Formula	Space group	System	Theory	Remark	Result
OH-terminated α-cristobalite SiO₂(101) with 4.9 OH nm⁻² as single silanols	-	reaction O-H* + SiCl4 + pyridine → O-SiCl3* + pyridine·HCl (first ligand exchange), 1.63 nm² supercell	r2SCAN+rVV10	-	ΔE_ZPE for the forward barrier from the adsorbed state -0.06 eV; ZPE correction to the TS energy (relative to separated reactants) -0.02 eV; zero-point correction to the co-adsorption energy of both molecules before reaction 0.04 eV; zero-point energy correction to the reaction energy (separated reactants to separated products) -0.05 eV
MeOH adsorbed on hydroxylated monoclinic ZrO2(-111), with 2.3 terminal OH, 2.3 bridging OH and 2.3 H2O per nm²	-	associative (non-dissociative) adsorption at 0.75 nm⁻²	rev-vdW-DF2//r2SCAN+rVV10	not checked against measurements	energy of adsorption, negative when adsorption is favorable -1.02 eV
vanadium nitride	P6̄m2, No. 187	Znᵢ migration	RPBE on r2SCAN geometries	not checked against measurements	barrier to long-range 3D migration 2.19 eV; highest saddle-point energy along the Zn diffusion path relative to bulk Zn 11.80 eV
monoclinic hafnium oxide	-	complex formed by a nitrogen-for-oxygen substitution and a copper interstitial, charge +1, spin 1/2, on the O site with 3 Hf at a mean 2.08 Å, about C1 symmetry, nucleus: Hf with 7 O at 2.04 to 2.23 Å and 1 Cu at 2.54 Å, 2.54 Å from the atom with the most spin	r2SCAN on HSE06 geometries	-	∫(ρ↑ − ρ↓) dV over the atom's Voronoi cell -0.005 electrons
Ta2N	P-31m	interstitial Ar, under 1 bar of Ar, if no compound forms	PBEsol on rescaled r2SCAN geometries	not checked against measurements; the lowest interstitial has a host atom off its site, which may take a high barrier to reach; in the undisturbed crystal it would dissolve less, bind to vacancies more strongly and perhaps move faster	log10 of the argon solubility (atoms per host atom) at 100 °C -163.4; log10 of the argon solubility (atoms per host atom) at 400 °C -93.7; log10 of the argon solubility (atoms per host atom) at 800 °C -61.4
Mo(110) with no preadsorbed species	-	band of the symmetric C-H stretch of CH3 bonded to N (one mode per cell) at the reacting site after the step NMe2* → MeN=CH2* + H* (earlier: NMe2 is adsorbed alone), cell area 1.1 nm²	r2SCAN+rVV10	such values missed their lab check in r2SCAN+rVV10; the product may have lower forms	harm. freq. 2973 cm⁻¹; fundamental frequency in the Morse oscillator model 2840 cm⁻¹; harmonic frequency ω of the deuterated analog (D for H) 2131 cm⁻¹
Pt atom dissolved interstitially in amorphous HfO₂	-	total charge +1, E_F halfway between the band edges, sample mean over cells with the metal at each cell's lowest-energy site	HSE06 on r2SCAN geometries	not checked against measurements; a learned potential made the glass; the glass settled further in some cells	insertion energy relative to an isolated Pt atom -2.27 eV
tetragonal strontium titanate	-	cadmium-for-titanium substitution, total magnetic moment 1 μB for q = -1 and 0 μB for q = -2	HSE06 hybrid DFT	one charge is never the lowest (negative U); depends on the cell's size; may include a distortion of the host itself	ΔQ (-1/-2) 5.48 amu^½ Å; maximum ionic displacement between the -1 and -2 charge states 0.32 Å
the reactant complex of the gas-phase oxidative addition Ru(CH3)Cp(CO) + CH3OH → RuH(CH3O)(CH3)Cp(CO)	-	singlet	ωB97X-D3(BJ)	-	entropy difference ΔS vs. free reactants (298 K, 1 bar) -169.1 J/(mol K); sum of Hirshfeld charges on the atoms of the first reactant -0.17 e
amorphous gallium-zinc oxide (5:1 Ga:Zn)	-	Ga atom (with a share of the trapped electrons; neighbours O at 1.84, 1.87 and 1.98 Å; nearest metal Ga at 2.43 Å; 1.54 Å from the defect) at an O vacancy holding one H (charge -1; as H on metal; the missing O was bonded to 3 Ga; nearest metals Ga at 1.5 Å, Ga at 1.5 Å, Ga at 1.8 Å, Ga at 3.3 Å and Ga at 3.5 Å)	HSE06 on r2SCAN geometries	such values missed their lab check; a learned potential made the glass; metals trap two of the electrons	⁷¹Ga quadrupolar coupling constant C_Q 21.4 MHz; η_Q 0.76
one He atom on free-standing monolayer 1H-MoSe2 with O in place of one Se of the upper face	-	-	transition-state theory on RPBE-D3(0) on r2SCAN+rVV10 geometries	not checked against measurements; rough, by a factor of ten or more; no tunnelling	log10 of the number of permeation-barrier crossings per pore per second from feed gas at 1 bar and 25 °C -77.2; log10 of the number of permeation-barrier crossings per pore per second from feed gas at 1 bar and 400 °C -30.5
Si0.5Ge0.5(100)-(2×1), with one H on each dimer atom	-	etch step H2O2(g) → H2O (near the surface, with no covalent bond to it) + O (on a further Ge and its neighbour Ge), with the surface's Ge-Ge and Ge-Ge parted (the first reaction of H2O2 near the Ge-Ge back bond of (*Ge)(*Si)(*SiH)GeH), near the site: one Ge that starts bonded to Si at 2.38, Ge at 2.44, Ge at 2.44 and Ge at 2.46 Å, 1.22 nm² cell	r2SCAN+rVV10	its k-points omit Γ, so the gap may be too wide; one random arrangement of the alloy	position of the slab's highest filled level prior to reaction, with the vacuum level set to zero -5.06 eV; lowest unoccupied level of the slab relative to the vacuum level before reaction -3.38 eV
gallium nitride	-	complex formed by a cadmium-for-gallium substitution and the gallium self-interstitial, minimum-energy configuration at every charge state	HSE06 hybrid DFT	not checked against measurements	change in defect formation energy at -1.5% volumetric strain under hydrostatic deformation, charge state +2, Fermi level at the VBM 399 meV; change in defect formation energy at +1.5% volumetric strain under hydrostatic deformation, charge state +2, Fermi level at the VBM -386 meV; E_form(ε_biax = -2%) − E_form(ε_biax = 0), (001) plane, q = +2, E_F = E_V 784 meV; E_form(ε_biax = +2%) − E_form(ε_biax = 0), (001) plane, q = +2, E_F = E_V -494 meV; change in defect formation energy at -1% strain under uniaxial stress along [100] for charge state +2, most favorable orientation, Fermi level at the VBM 193 meV; change in defect formation energy at +1% strain under uniaxial stress along [100] for charge state +2, most favorable orientation, Fermi level at the VBM -67 meV
Al substituting for Si at the (101) twin boundary in C54 TiSi2	-	one solute atom per 0.80 nm², with a the shortest axis and c the longest	DFT (PBEsol)	not checked against measurements	segregation energy at the most stable site, relative to a substitutional site in bulk TiSi₂ (negative = favorable segregation) -0.26 eV
sapphire (alumina)	-	complex formed by a gallium-for-aluminum substitution and an yttrium-for-aluminum substitution, charge +1, spin 1/2, about C1 symmetry, nucleus: Al with 6 O at 1.80 to 2.02 Å, 2.0 Å from the atom with the most spin	DD-PBE0 on HSE06 geometries	the isotropic part lacks core polarization	isotropic ²⁷Al HFCC -11.6 MHz; ²⁷Al dipolar hyperfine coupling b (A_∥ = a_iso + 2b) 0.77 MHz
the transition state of the gas-phase protolysis Hf(N(CH3)2)4 + CH3OH → Hf(N(CH3)2)3(CH3O) + HN(CH3)2	-	singlet path	ωB97X-D3(BJ)	-	Hf-N distance (breaking bond) 2.21 Å; Mayer bond order of the scissile hafnium–nitrogen bond 0.69; H-O distance (breaking bond) 1.07 Å; Mayer bond order of the scissile hydrogen–oxygen bond 0.67; length of the forming Hf–O bond 2.31 Å; forming-bond Hf-O Mayer BO 0.41
non-crystalline In–Ga–Zn oxide with [In]:[Ga]:[Zn] = 2:3:1	-	O atom (bonded to 3 In; 3.01 Å from the defect) at interstitial H (charge +1; as a hydroxyl; nearest metals Zn at 2.5 Å, In at 2.7 Å, Zn at 2.7 Å, In at 2.8 Å and Ga at 3.1 Å)	HSE06 on r2SCAN geometries	such values missed their lab check; a learned potential made the glass; includes a lasting rearrangement of the glass	¹⁷O quadrupole coupling C_Q (eQV_zz/h) 5.43 MHz
the aqueous cleavage of the Si-N bond of Si(OSiH3)(NH2)2-NHSiH3 (a cluster model of silicon oxynitride) by HF with HCl	-	3 further explicit waters, etchant at 1 mol/L, its parts already together, associative path	PBE0-D3(BJ)/SMD//B3LYP-D4	this method missed its lab check	Gibbs free energy of association of the separated reactants into the reactant complex at 25 °C -35.6 kJ/mol; ΔG‡(TS1) relative to separated reactants (Si–F formation + 4 H transfers, 25 °C) -6.9 kJ/mol; ΔG(INT1, adduct) at 25 °C relative to separated reactants -90.4 kJ/mol; free energy of the second transition state (formation of the Si–O bond) relative to the isolated reactants at 25 °C -56.5 kJ/mol; relative Gibbs energy of the adduct INT2 (25 °C, separated reactants as zero) -88.9 kJ/mol; Gibbs free energy of TS3 (3 H transfers) relative to the separated reactants at 25 °C -64.9 kJ/mol
an adlayer of atomic P on Al-terminated NiAl(100)	-	1.0 nm² cell	optB88-vdW//rev-vdW-DF2	not checked against measurements	ΔE_f per adsorbate at 14.1 nm^-2 vs. PH₃(g) and H₂(g), mean -0.61 eV
ordered Hf₀.₅Zr₀.₅O₂	Pc, No. 7	complex formed by a tungsten-for-hafnium substitution and a zirconium monovacancy, polar orthorhombic phase, Hf and Zr in alternate (001) planes, charge -3, spin 1/2, about C1 symmetry, nucleus: Zr with 7 O at 2.04 to 2.25 Å, 3.47 Å from the atom with the most spin	HSE06 hybrid DFT	hardly checked against measurements for such a metal; the isotropic part is numerically unsure by about 3 MHz; the isotropic part lacks core polarization	isotropic hyperfine parameter a for zirconium-91 -12.9 MHz
second transition state in the aqueous cleavage of the Sn-N bond of SnF3-NHSn(OH)3 (a cluster model of the oxidised surface of a nitride of Sn) by H2O2 (keeping its O-O bond)	-	3 further explicit waters, etchant at 1 mol/L, a path on which the metal first binds the new group; at this point: H transfer	ωB97M-V/SMD//B3LYP-D4	-	Wiberg bond order (WBO) of the tin–nitrogen bond to the leaving group 0.43; intrinsic atomic orbital partial charge on the central tin atom 2.04 e; IAO charge on the leaving N -0.95 e
C₂H₄ on anatase TiO₂(101) fluorinated to 5.2 nm⁻² terminal F plus 5.2 nm⁻² bridging F	-	associative (non-dissociative) adsorption at 0.86 nm⁻²	r2SCAN+rVV10	not checked against measurements	energy of adsorption, negative when adsorption is favorable -0.23 eV
a single Pb adatom on bare TiN(100)	-	-	r2SCAN+rVV10	the program warned about an electronic state	d_TS(ad–N), shortest, lowest-barrier hop 2.65 Å; saddle-point height over the outermost atom of the clean surface, lowest-energy hopping path 2.21 Å; net Bader charge at the saddle point of the lowest-energy hopping path 0.04 e; unsigned Hirshfeld spin moment of the adatom in the transition state for the easiest hop 0.00 μB
RuCp2 adsorbed on fluorinated wurtzite ZnO(0001), with 5.6 bridging F per nm²	-	associative (non-dissociative) adsorption at 0.92 nm⁻²	r2SCAN+rVV10	the slab has an unscreened polarization field; a bond of the surface opens	shortest bond from adsorbate C to surface Zn 2.56 Å; largest-magnitude change in C-C bond length on adsorption (signed) 0.013 Å